DFT (r2SCAN) gives LaBN2 (R-3c) a theoretical direct gap Eg^dir of 2.43 eV.

DFT (r2SCAN) predicts that ZnIr3La2Ge4 (P-4m2) has a density of states at the Fermi level with spin-orbit coupling of 0.59 per eV per atom.